Computed values

## Na3Li5Se4 (space group P-43m)
DFT (PBE) results
electron effective mass: 0.27 m_e

## rock-salt BaS
PET-MAD-S 1.6 (machine-learned potential) results
formation energy: -2.48 eV/atom
experiment: formation enthalpy = -464 kJ/mol (298 K)

## GaAlNAs (space group P3m1)
DFT (r2SCAN) results
remark: doubtful
density of states within about 0.4 eV of the Fermi level: 0.093 states/eV per atom

## Fe, (110) film, about 14 Å thick, with Ru for the outermost Fe
DFT (PBE) results
work function: 5.18 eV

## ordered Sn0.75Ge0.25 (space group Cc)
DFT (PBE) results
volume: 30.7 Å³/atom

## NbVN2(11-20) surface (space group P3m1), 7.8 Å film
PET-OMAD-S (machine-learned potential) results
surface energy: 1.46 J/m2

## CuAu-I ordered In0.5Ga0.5As
B3LYP results
calculated widest gap near the Fermi level: 1.323 eV
calculated gap between filled and empty levels: 1.323 eV
experiment: In0.5Ga0.5As (alloy, F-43m): band gap = 0.72 eV (polycrystal, 300 K, direct, n = 5e16 to 2.5e18 cm-3, photoconductivity)

## Ga2RbCsS4 (space group C2)
SCAN results
calculated band gap: 3.58 eV